Calculated properties

IrMgLiSb [F$\bar{4}$3m]
functional: r2SCAN
shear modulus: 49 GPa
Young's modulus: 127 GPa

gadolinium cuprate [Cmce]
functional: r2SCAN
shear modulus: 45 GPa
Young's modulus: 122 GPa

sodium silanide [P6$_3$mc]
functional: r2SCAN
shear modulus: 2 GPa
Young's modulus: 7 GPa

BeB$_5$P$_3$ [P3m1]
functional: PBE
shear modulus: 152 GPa
Young's modulus: 348 GPa

Ca$_2$SrTeO$_6$ [P2$_1$/c], ISPIN = 1
functional: r2SCAN
shear modulus: 60 GPa
Young's modulus: 153 GPa

GdPt5 [F-43m]
functional: PBE
shear modulus: 70 GPa
Young's modulus: 187 GPa

trigonal cesium bismuth bromide
functional: r2SCAN+rVV10
shear modulus: 8 GPa
Young's modulus: 21 GPa

MoTiB$_8$ [Pmmm]
functional: r2SCAN
shear modulus: 223 GPa
Young's modulus: 519 GPa

Rh$_2$Sr$_3$O$_5$Cl$_2$ [I4/mmm]
functional: r2SCAN
shear modulus: 31 GPa
Young's modulus: 82 GPa

K$_{35}$F$_{39}$ [P2/m]
functional: r2SCAN+rVV10
shear modulus: 9 GPa
Young's modulus: 24 GPa

ReO2 [Fm-3m], no spin
functional: PBE
shear modulus: 140 GPa
Young's modulus: 365 GPa

antifluorite potassium oxide
functional: r2SCAN+rVV10
shear modulus: 15.5 GPa
Young's modulus: 40.4 GPa